Computed values

We ran PBEsol+DMFT on a (110)-oriented surface of Co2Pt [I4/mmm, #139] (7.4 Å slab) and found that its largest lasting moment of a d shell in the paramagnet is 1.371 μB, its largest instantaneous moment of a d shell is 1.815 μB and its mass enhancement of the quasiparticles is 3.041. We ran PBEsol+DMFT on a 2D form of VSe5 [Cmcm, #63] (1-layer slab) and found that its largest lasting moment of a d shell in the paramagnet is 1.247 μB and its largest instantaneous moment of a d shell is 1.984 μB.